First-principles data

When RbGeVSe3 in P2_1/m is calculated with r²SCAN + spin-orbit coupling, the MAE density is 0.027 MJ/m³ and the magnetic anisotropy energy (MAE) is 0.027 meV per magnetic atom.
We ran r²SCAN + spin-orbit coupling on the Cr-Ni-Ru compound Cr2Ni6Ru in C2/m and found that its MAE density is 0.0099 MJ/m³ and its magnetic anisotropy energy (MAE) is 0.0016 meV per magnetic atom.
When Mg5CrS6 (magnesium chromium sulfide) in C2/m is calculated with r²SCAN + spin-orbit coupling, the MAE density is 0.0004 MJ/m³ and the magnetic anisotropy energy (MAE) is 0.0005 meV per magnetic atom.
When Co3MnTe4 (cobalt manganese telluride) in P-43m is calculated with r²SCAN + spin-orbit coupling, the MAE density is 0.13 MJ/m³ and the magnetic anisotropy energy (MAE) is 0.042 meV per magnetic atom.
We ran r²SCAN + spin-orbit coupling on MnFe2AuN (manganese iron gold nitride) in P4/mmm and found that its MAE density is 2.66 MJ/m³, its magnetic anisotropy energy (MAE) is 0.33 meV per magnetic atom, its μ₀H_a is 3.9 T, its magnetic hardness parameter √(K/(μ₀M_s²)) is 1.05 and its theoretical limit of the magnetic energy product (BH)_max is 599 kJ/m³.
When Zr2Fe3Rh in P63/mmc is calculated with r²SCAN + spin-orbit coupling, the MAE density is 0.38 MJ/m³ and the magnetic anisotropy energy (MAE) is 0.073 meV per magnetic atom.
We ran r²SCAN + spin-orbit coupling on the Cr-Mn-Pt compound CrMnPt6 in P4/mmm and found that its MAE density is 0.89 MJ/m³ and its magnetic anisotropy energy (MAE) is 0.33 meV per magnetic atom.
When the Mg-Ni compound MgNi2 in P6_3/mmc is calculated with r²SCAN + spin-orbit coupling, the MAE density is 0.11 MJ/m³, the magnetic anisotropy energy (MAE) is 0.013 meV per magnetic atom, the μ₀H_a is 1.1 T, the magnetic hardness parameter √(K/(μ₀M_s²)) is 1.43 and the theoretical limit of the magnetic energy product (BH)_max is 13 kJ/m³.